Calculated properties

Experiment gives unstrained Ni (fcc, Fm-3m) an ordered moment of 0.6 μB (for Ni, 0 K, neutron diffraction). We ran r²SCAN on hexagonal close-packed Ni (biaxially strained by -3% in the (10$\bar{1}$0) plane) and found that its density of states within about 0.2 eV of the Fermi level is 1.871 states/eV per atom, its mean Fermi velocity is 2.118 10⁵ m/s, its spin polarisation near the Fermi level is -85.02 %, its largest spin moment on one atom is 0.734 μB, its energy relative to the unstrained cell is 26.00 meV/atom and its mean in-plane stress, positive in tension is -11.62 GPa.

When W2Mo2CrC5 [Amm2] (-3% biaxial strain in the (001) plane) is calculated with r2SCAN-L, the density of states within about 0.2 eV of the Fermi level is 0.199 states/eV per atom.

When Pd$_7$Cd [#225] (biaxially strained by +2.4% in the (110) plane) is calculated with GGA-PBEsol, the density of states within about 0.2 eV of the Fermi level is 1.448 states/eV per atom, the energy relative to the unstrained cell is 14.37 meV/atom and the mean in-plane stress, positive in tension is 6.385 GPa.

When Hf$_4$Zr$_2$FeAs$_2$ [#38] (uniaxial strain ∥ [010]: -1%) is calculated with SOGGA, the density of states within about 0.2 eV of the Fermi level is 0.876 states/eV per atom, the energy relative to the unstrained cell is 1.211 meV/atom and the uniaxial stress, positive in tension is -1.786 GPa.